formula; system; method; remark; ¹⁷⁷Hf Fermi contact hyperfine interaction [MHz]; ¹⁷⁷Hf anisotropic hyperfine parameter b (A∥ = a + 2b) [MHz]
m-hafnium dioxide; Ti_{Hf}–Va_{O} complex, charge -2, spin 1, on the O site with 4 Hf at a mean 2.20 Å, about C1 symmetry, nucleus: Hf with 7 O at 2.08 to 2.27 Å, 3.39 Å from the atom with the most spin; DD-PBE0 on HSE06 geometries; "hardly checked against measurements for such a metal; the isotropic part lacks core polarization"; 5.07; -0.12